Formula	Symmetry	System	Theory	Work function [eV]
AgBrCl	-	neutral point defect Va(Br) in a sheet, supercell size: 36 atoms	MS-PBEl	6.45
ThCr2Si2-type SrRh2As2	-	(100) face, t_film = 6.0 Å	r2SCAN+SOC	4.10
SrMg4	I4/m	(110) surface, 10.2 Å film	r2SCAN	3.75
tantalum dihydride	Fm-3m	(111) face, t_film = 20.8 Å	HSE06	4.00
CaRuSn	-	(100) film, about 9 Å thick (on the ordered crystal's own axes), with Sr for the outermost Ca	EV93	2.78
NiAgCu2	I4/mmm	(100) surface, 9.3 Å film	PBEsol	4.75
CeOs2Si2	I4/mmm	(100) face, t_film = 6.2 Å	PBEsol+SOC	4.30
Mg5Hf3	P4/mmm	(110) face, t_film = 4.4 Å	HSEsol	3.50
NiBiTe	P3m1	(11-20) face, t_film = 8.0 Å	LDA	4.74
TaNb2VN4	P-6m2	(11-20) face, t_film = 7.2 Å	PBEsol	4.13
MnFeB3	Cmcm	(001) face, t_film = 10.3 Å	r2SCAN+rVV10	5.23
Sc2IrAl	P4/mmm	(110) face, t_film = 4.7 Å	r2SCAN+rVV10	3.86